reaction Ti(CH3CH(CH3)O)N* → TiN* + CH3CH(CH3)O* on N/Ti-terminated TiN(100) by harmonic transition-state theory on r2SCAN+rVV10//rev-vdW-DF2 (remark: the same calculation in rev-vdW-DF2 missed its lab check on barriers) => log10(k_f/s⁻¹) at 200 °C -5.8, log10(k_f/s⁻¹) at 300 °C -2.5, log10(k_f/s⁻¹) at 400 °C -0.3, log10 of the reverse reaction rate per site in s⁻¹ at unit coverages and 300 °C 8.3
cubic magnesium oxide (MgO) (#225), vacancy–H complex (V(Mg)–H(i)), charge +1, spin 1, about Cs symmetry, nucleus: O with 6 Mg at 2.08 to 2.14 Å, 2.94 Å from the atom with the most spin, mean of 4 alike by HSE06 (remark: HSE06, which gave the structure, may spread the hole too far) => ¹⁷O A_iso -1.00 MHz, b(¹⁷O) in A∥ = a + 2b -2.56 MHz, eQV_zz/h at the ¹⁷O nucleus -0.72 MHz, EFG asymmetry parameter η 0.57, Voronoi atomic spin population ρ 0.028 electrons, s-orbital spin population in the atom's PAW sphere 0.001 electrons